compound; space group; functional; result
TmFe4Ge2; P42/mnm, tetragonal; DFT-r2SCAN; "number of electrons in occupied 5d states per Tm atom 2.3; normalized first moment of the occupied Tm 5d projected density of states about EF -2.56 eV; number of electrons in occupied 3d states per Fe atom 6.7; normalized first moment of the occupied Fe 3d projected density of states about EF -2.71 eV; number of electrons in occupied 4s states per Ge atom 1.4; normalized first moment of the occupied Ge 4s projected density of states about EF -9.52 eV"
MgNbNi4; F-43m, cubic; DFT-r2SCAN; "number of electrons in occupied 4d states per Nb atom 4.5; normalized first moment of the occupied Nb 4d projected density of states about EF -2.93 eV; number of electrons in occupied 3d states per Ni atom 8.9; normalized first moment of the occupied Ni 3d projected density of states about EF -2.34 eV"
Ca2YPt4Ge3; P-4m2, tetragonal; DFT-r2SCAN; "number of electrons in occupied 4d states per Y atom 2.2; normalized first moment of the occupied Y 4d projected density of states about EF -2.98 eV; number of electrons in occupied 5d states per Pt atom 9.1; normalized first moment of the occupied Pt 5d projected density of states about EF -3.74 eV; number of electrons in occupied 4s states per Ge atom 1.5; normalized first moment of the occupied Ge 4s projected density of states about EF -9.27 eV"
Sr5MgAg2; I4/mcm, tetragonal; DFT-r2SCAN; "number of electrons in occupied 4d states per Ag atom 9.9; normalized first moment of the occupied Ag 4d projected density of states about EF -5.00 eV"
Ba2Pd3CuGe4; P-4m2, tetragonal; DFT-r2SCAN; "number of electrons in occupied 5p states per Ba atom 6.0; normalized first moment of the occupied Ba 5p projected density of states about EF -13.18 eV; number of electrons in occupied 4d states per Pd atom 9.3; normalized first moment of the occupied Pd 4d projected density of states about EF -3.34 eV; number of electrons in occupied 3d states per Cu atom 9.7; normalized first moment of the occupied Cu 3d projected density of states about EF -3.07 eV"
Sc6Rh5Al7; P63/mcm, hexagonal; DFT-r2SCAN; "number of electrons in occupied 3d states per Sc atom 1.8; normalized first moment of the occupied Sc 3d projected density of states about EF -1.84 eV; number of electrons in occupied 4d states per Rh atom 8.4; normalized first moment of the occupied Rh 4d projected density of states about EF -2.79 eV; number of electrons in occupied 3p states per Al atom 2.4; normalized first moment of the occupied Al 3p projected density of states about EF -2.94 eV"
CsPrSiO4; P21/m, monoclinic; DFT-r2SCAN; "number of electrons in occupied 2p states per O atom 5.1; oxygen 2p band centre (filled states only, valence band top at zero) -1.65 eV"
NbAu4Zn3; P4/mmm; DFT-r2SCAN; "number of electrons in occupied 4d states per Nb atom 4.4; normalized first moment of the occupied Nb 4d projected density of states about EF -2.23 eV; number of electrons in occupied 5d states per Au atom 9.7; normalized first moment of the occupied Au 5d projected density of states about EF -5.16 eV; number of electrons in occupied 3d states per Zn atom 10; normalized first moment of the occupied Zn 3d projected density of states about EF -7.89 eV"
LaMgNiAl; Amm2, orthorhombic; DFT-r2SCAN; "number of electrons in occupied 5d states per La atom 2.6; normalized first moment of the occupied La 5d projected density of states about EF -2.28 eV; number of electrons in occupied 4f states per La atom 0.2; normalized first moment of the occupied La 4f projected density of states about EF -1.60 eV; number of electrons in occupied 3d states per Ni atom 8.9; normalized first moment of the occupied Ni 3d projected density of states about EF -2.09 eV"
PuGa; Immm, orthorhombic; DFT-r2SCAN; "number of electrons in occupied 4p states per Ga atom 1.8; normalized first moment of the occupied Ga 4p projected density of states about EF -2.09 eV"
Ca2NiRh4B4; Fmmm, orthorhombic; DFT-r2SCAN; "number of electrons in occupied 3d states per Ni atom 8.8; normalized first moment of the occupied Ni 3d projected density of states about EF -2.53 eV; number of electrons in occupied 4d states per Rh atom 8.3; normalized first moment of the occupied Rh 4d projected density of states about EF -3.43 eV; number of electrons in occupied 2p states per B atom 2.5; normalized first moment of the occupied B 2p projected density of states about EF -3.94 eV"
C10H6ClNO; P21/c, monoclinic; r2SCAN+rVV10; "number of electrons in occupied 2p states per N atom 3.5; nitrogen 2p band centre (filled states only, valence band top at zero) -3.49 eV; number of electrons in occupied 3p states per Cl atom 5.1; chlorine 3p band centre (filled states only, valence band top at zero) -3.16 eV"